DFT results

P* on Al/Cu-terminated η2-CuAl(001) (b < c < a), surface cell area 1.23 nm² by r2SCAN+rVV10//rev-vdW-DF2 (remark: not checked against measurements; the surface itself rearranges; lies above a mixture of thinner and denser layers in rev-vdW-DF2) → mean formation energy per adsorbate (7.3 per nm², against PH3(g) and H2(g)) -0.76 eV, mean formation energy per adsorbate (8.1 per nm², against PH3(g) and H2(g)) -0.65 eV
adlayer of atomic Rh on Rh(100), surface cell area 1.16 nm² by RPBE//rev-vdW-DF2 (remark: not checked against measurements; at best metastable in rev-vdW-DF2; lies above a mixture of thinner and denser layers in rev-vdW-DF2) → mean formation energy per adsorbate (15.5 per nm², against Rh(s)) 0.15 eV
adlayer of N(CH3)2 on Al-terminated D023-ZrAl3(110), surface cell area 1.47 nm² by optB88-vdW//rev-vdW-DF2 (remark: not checked against measurements; the surface itself rearranges; may be far too high, as forms that rebuild the surface were set aside) → mean formation energy per adsorbate (6.8 per nm², against CH4(g), NH3(g) and H2(g)) 1.59 eV